Calculated properties

Ga-Zn-O in the amorphous phase (Ga:Zn at. ratio 5:1), Ga atom (with a share of the trapped electrons; neighbours O at 1.85, 1.89 and 2.01 Å; nearest metal Ga at 2.41 Å; 2.44 Å from the defect) at interstitial H (charge -1; as a hydroxyl; nearest metals Ga at 2.4 Å, Ga at 2.5 Å, Ga at 2.6 Å, Ga at 3.1 Å and Ga at 3.2 Å) | r2SCAN (remark: such values missed their lab check; a learned potential made the glass; metals trap two of the electrons; includes a lasting rearrangement of the glass) | C_Q(⁷¹Ga): -32.2 MHz | electric field gradient asymmetry parameter: 0.79
In-Ga-O in the amorphous phase (In:Ga at. ratio 1:5), Ga atom (with a share of the trapped electrons; neighbours O at 1.82, 1.86 and 1.91 Å; nearest metal Ga at 2.43 Å; 1.27 Å from the defect) at an O vacancy (charge 0; the missing O was bonded to 1 In and 2 Ga; nearest metals Ga at 1.3 Å, Ga at 1.8 Å, In at 2.4 Å, Ga at 3.3 Å and Ga at 3.6 Å) | LAK on r²SCAN geometries (remark: such values missed their lab check; a learned potential made the glass) | C_Q(⁷¹Ga): -23.3 MHz | electric field gradient asymmetry parameter: 0.23